sapphire (alumina), defect pair of Si substituting for Al and Mg substituting for Al, charge -1, spin 1/2, about C1 symmetry, nucleus: Al with 6 O at 1.83 to 2.01 Å, 3.37 Å from the atom with the most spin | hybrid DFT (HSE06) (remark: this charge is never the stable one) | quadrupole coupling eQVzz/h of ²⁷Al 2.49 MHz | field-gradient asymmetry η 0.41 | net spin on the atom (in its Voronoi cell) 0.006 electrons | net s spin on the atom (in its PAW sphere) 0.002 electrons | net p spin on the atom (in its PAW sphere) 0.002 electrons | net d spin on the atom (in its PAW sphere) 0.001 electrons
wurtzite aluminum nitride (P6_3mc, no. 186), defect pair of a H interstitial and Y substituting for Al, charge 0, spin 1/2, about Cs symmetry, nucleus: Al with 4 N at 1.85 to 1.93 Å and 1 H at 2.00 Å, 2.0 Å from the atom with the most spin, mean of 2 alike | r2SCAN on HSE06 geometries (remark: this charge is never the stable one) | quadrupole coupling eQVzz/h of ²⁷Al 4.21 MHz | net spin on the atom (in its Voronoi cell) 0.002 electrons